DFT results

NiAs-type niobium monosulfide (P6₃/mmc) (+2% strain along the [11̄00] axis, no transverse cell relaxation) was studied in DFT (r2SCAN), where its density of states within about 0.2 eV of the Fermi level equals 0.657 states/eV per atom, its mean Fermi velocity equals 5.323 10⁵ m/s, its energy relative to the unstrained cell equals 4.643 meV/atom and its uniaxial stress, positive in tension equals 4.960 GPa.